Simulation summary

crystal & case & method & remark & breaking Mo-N bond distance at the TS [Å] & net charge on the adsorbate at the saddle point (Bader partitioning) [e] & zero-point vibrational energy correction to the forward reaction barrier [eV] \\
\hline
reaction MoCp(CO)2(NO)* → MoCp(CO)2* + NO* on Mo(321) precovered with 6.6 CO per nm² & 1.67 nm² surface supercell & rev-vdW-DF2 & the saddle has no imaginary mode on a rigid slab; the layer rearranges into a higher form than its reference, and a lower one may exist & 3.19 & -3.48 & -0.04 \\